* amorphous SiO2 with 4.1 OH per nm², band of the torsion of OH bonded to Si (the lower in wavenumber of 2 such; one mode per cell) at the reacting site after the step O-H* + HfCl4 → O-HfCl3* + HCl, 1.5 nm² cell: DFT-PBEsol (remark: such values missed their lab check in r2SCAN+rVV10; one small patch, and a learned potential made the glass; the product may have lower forms; less sure, as it couples to atoms that were held) harmonic wavenumber 468 cm-1
* amorphous InGaZnO4 with 6.9 OH groups per square nanometer, reaction O-Hf(NMe2)3* + H2O → O-Hf(NMe2)2(OH)* + HNMe2 (co-reactant's ligand exchange; following O-H* + Hf(NMe2)4 → O-Hf(NMe2)3* + HNMe2; the grafted Hf is bonded to one O and one OH of the surface), surface cell area 1.16 nm²: r2SCAN+rVV10 (remark: one patch of a glass that a learned potential made) zero-point correction to the adsorption energy before reaction 0.12 eV
* the gas-phase dissociative ionization e⁻ + POBr2 → POBr⁺ + Br + 2 e⁻: B2GP-PLYP-D3(BJ)//ωB97X-D3(BJ) (remark: not checked against measurements) thermochemical threshold energy at 0 K 11.66 eV
* the gas-phase dissociation Sb(SiMe3)2 → Sb(SiMe3) + SiMe3: B2GP-PLYP-D3(BJ)//ωB97X-D3(BJ) (remark: not checked against measurements) bond dissociation energy at 0 K 2.54 eV